DFT results

FePt4Pd in P4/mmm, (110) surface, 7.7 Å film; GGA-PBEsol; surface energy: 2.27 J m⁻²
RuSeTe in P21/c, (010) surface, 12.3 Å film; GGA-PBEsol; surface energy: 1.18 J m⁻²